With r2SCAN+rVV10, we obtain for one N2 molecule in amorphous Al3O3N (at one cell's bottleneck, in a ring of 6 Al and 6 O atoms, centred 0.77 Å from the nearest atom of the undisturbed glass, closest contact N to Al 1.92 Å) (remark: a learned potential made the glass; bonds of the glass change; for the intact gas, which may also react with the glass; a lower path may be missing) a length of the hop over the barrier of 4.8 Å, a largest net move of an atom of the glass in the hop over the barrier of 1.3 Å, a barrier of that single hop from its shallower side (at coarser settings) of 0.79 eV and a barrier of that single hop from its deeper side (at coarser settings) of 2.78 eV.
With r2SCAN+rVV10, we obtain for one NO molecule in organosilicate glass (SiCOH) with one methyl group to each Si (modelled as Si22C22O33H66) (at one cell's bottleneck, centred 1.91 Å from the nearest atom of the undisturbed glass, closest contact O to H 2.50 Å) (remark: the glass is a bond-switching model; the search can miss sites where the gas takes an electron or reacts; the top is approximate, as no saddle converged) a length of the hop over the barrier of 4.9 Å, a largest net move of an atom of the glass in the hop over the barrier of 0.7 Å, a barrier of that single hop from its shallower side (at coarser settings) of 0.13 eV and a barrier of that single hop from its deeper side (at coarser settings) of 0.21 eV.
With r2SCAN+rVV10, we obtain for one Ar atom in amorphous Zr2Al2O7 (at one cell's bottleneck, in a ring of 1 Al, 4 Zr and 5 O atoms, centred 1.73 Å from the nearest atom of the undisturbed glass, closest contact Ar to O 2.38 Å) (remark: a learned potential made the glass; bonds of the glass change; a lower path may be missing) a length of the hop over the barrier of 3.3 Å, a largest net move of an atom of the glass in the hop over the barrier of 1.2 Å, a barrier of that single hop from its shallower side (at coarser settings) of 0.11 eV and a barrier of that single hop from its deeper side (at coarser settings) of 3.74 eV.
Calculations on one Ne atom in a-TiSi2O6 (at one cell's bottleneck, in a ring of 3 Ti, 4 Si and 7 O atoms, centred 2.22 Å from the nearest atom of the undisturbed glass, closest contact Ne to O 2.40 Å) with r2SCAN+rVV10 (remark: a learned potential made the glass) yield a length of the hop over the barrier of 5.3 Å, a largest net move of an atom of the glass in the hop over the barrier of 0.2 Å, a barrier of that single hop from its shallower side (at coarser settings) of 0.32 eV and a barrier of that single hop from its deeper side (at coarser settings) of 0.40 eV.
With r2SCAN+rVV10, we obtain for one CO2 molecule in a-GeS2 (at one cell's bottleneck, centred 2.52 Å from the nearest atom of the undisturbed glass, closest contact O to S 2.88 Å) (remark: a learned potential made the glass; the barrier is only a lower bound for its path) a length of the hop over the barrier of 1.3 Å, a largest net move of an atom of the glass in the hop over the barrier of 0.5 Å, a barrier of that single hop from its shallower side (at coarser settings) of 0.06 eV and a barrier of that single hop from its deeper side (at coarser settings) of 0.07 eV.
Calculations on one triplet O2 molecule in a-La2Si2O7 (at one cell's bottleneck, centred 1.36 Å from the nearest atom of the undisturbed glass, closest contact O to O 2.51 Å) with r2SCAN+rVV10 (remark: a learned potential made the glass; bonds of the glass change; the search can miss sites where the gas takes an electron or reacts; a lower path may be missing) yield a length of the hop over the barrier of 1.2 Å, a largest net move of an atom of the glass in the hop over the barrier of 0.3 Å, a barrier of that single hop from its shallower side (at coarser settings) of 0.10 eV and a barrier of that single hop from its deeper side (at coarser settings) of 0.17 eV.
With r2SCAN+rVV10, we obtain for one N2 molecule in SiOₓ glass (x = 1.75, simulated as Si40O70) (at one cell's bottleneck, in a ring of 8 Si and 8 O atoms, centred 2.34 Å from the nearest atom of the undisturbed glass, closest contact N to O 2.64 Å) (remark: the glass is a bond-switching model) a length of the hop over the barrier of 6.3 Å, a largest net move of an atom of the glass in the hop over the barrier of 0.1 Å, a barrier of that single hop from its shallower side (at coarser settings) of 0.47 eV and a barrier of that single hop from its deeper side (at coarser settings) of 0.61 eV.
With r2SCAN+rVV10, we obtain for one triplet O2 molecule in a-HfAl2O5 (at one cell's bottleneck, in a ring of 4 Al, 1 Hf and 5 O atoms, centred 1.74 Å from the nearest atom of the undisturbed glass, closest contact O to O 2.27 Å) (remark: a learned potential made the glass; the search can miss sites where the gas takes an electron or reacts; for the intact gas, which may also react with the glass) a length of the hop over the barrier of 1.2 Å, a largest net move of an atom of the glass in the hop over the barrier of 0.4 Å, a barrier of that single hop from its shallower side (at coarser settings) of 0.15 eV and a barrier of that single hop from its deeper side (at coarser settings) of 0.17 eV.